First-principles data

melt-quenched amorphous InGaZnO4 (quench rate 270 K/ps), Zn atom (bonded to 4 O; to 5 O without the defect; 2.47 Å from the defect) at an O vacancy (charge +2; the missing O was bonded to 2 In, 1 Ga and 1 Zn; nearest metals In at 2.3 Å, Zn at 2.5 Å, In at 3.0 Å, Ga at 3.3 Å and Ga at 3.4 Å)
functional: HSE06 on r²SCAN geometries
remark: such values missed their lab check; a learned potential made the glass; includes a lasting rearrangement of the glass
⁶⁷Zn NQCC (C_Q): -20.9 MHz

amorphous indium zinc oxide with an atomic In:Zn ratio of 1:5, Zn atom (bonded to 4 O at 1.93 to 2.05 Å), quenched, defect-free, sample ID 1
functional: LAK on r²SCAN geometries
remark: such values missed their lab check; a learned potential made the glass
⁶⁷Zn NQCC (C_Q): 19.8 MHz

a-InGaZnO (In:Ga:Zn = 4:2:3), Zn atom (bonded to 4 O; 3.49 Å from the defect) at an O vacancy holding one H (charge +1; as H on metal; the missing O was bonded to 1 In, 1 Ga and 2 Zn; nearest metals Ga at 1.7 Å, Zn at 2.1 Å, In at 2.5 Å, Zn at 2.8 Å and Zn at 3.5 Å)
functional: HSE06 on r²SCAN geometries
remark: such values missed their lab check; a learned potential made the glass
⁶⁷Zn NQCC (C_Q): 5.1 MHz

a-InGaZnO (In:Ga:Zn = 1:3:6), Zn atom (bonded to 4 O; 2.56 Å from the defect) at interstitial H (charge -1; as a hydroxyl; nearest metals Zn at 2.5 Å, Zn at 2.6 Å, In at 2.7 Å, Ga at 3.0 Å and Zn at 3.0 Å)
functional: DFT-r2SCAN
remark: such values missed their lab check; a learned potential made the glass; it may ionize in a larger cell; metals trap two of the electrons, and in HSE06 such forms are almost never as stable as charge +1; includes a lasting rearrangement of the glass; the sign means little, as η is near 1
⁶⁷Zn NQCC (C_Q): 25.9 MHz
electric field gradient asymmetry parameter: 0.97